Simulation summary

Formula  Symmetry  System  Method  Electron mobility at 300 K (along the stress) [cm²/(V s)]  Hole mobility at 300 K (mean over directions) [cm²/(V s)]  Hole mobility at 300 K (along the stress) [cm²/(V s)]  Hole mobility at 300 K (across the stress, on average) [cm²/(V s)]
HfSiC2  P3m1  +1% uniaxial strain along [0001]  PBEsol on HSE06 bands with spin–orbit coupling  132.7  59.34  35.56  71.23